Calculated properties

[PET-MAD (a learned potential, unrelaxed)] sample 6 of silicon contacted by amorphous Ti0.50Si0.50 with the Si atom at site 4 of plane 2 (adjacent to 2 Ti and 4 Si) replaced by S: impurity segregation energy from the bulk = -0.263 eV